[a dielectric-dependent hybrid + spin-orbit coupling] interface of SrGe0.5Hf0.5O3 with PbTi0.5Zr0.5O3, strained to SrGe0.5Hf0.5O3 (001): E_v(SrGe0.5Hf0.5O3) - E_v(PbTi0.5Zr0.5O3) = -1.351 eV, theoretical band gap of SrGe0.5Hf0.5O3 = 7.165 eV, theoretical band gap of PbTi0.5Zr0.5O3 = 3.079 eV
[DFT-r2SCAN] tungsten substitution for titanium at the Ti5Si3(0001)/Si(111) interface, 1.95×10¹⁴ per cm² (remark: the contact is strongly strained; an idealized interface; this method failed its lab check): interface segregation energy with respect to a bulk-like site in Ti5Si3 = 0.10 eV
[a dielectric-dependent hybrid + spin-orbit coupling] interface of Sr0.5Ba0.5ZrO3 with Pb0.5Ba0.5TiO3, strained to Ba0.5Ca0.5HfO3 (001) (remark: this method failed a lab check: barrier for electrons): E_c(Pb0.5Ba0.5TiO3) - E_c(Sr0.5Ba0.5ZrO3) = -1.752 eV
[r²SCAN+rVV10] Zr(0001)/Li2O(110): film–substrate separation = 2.29 Å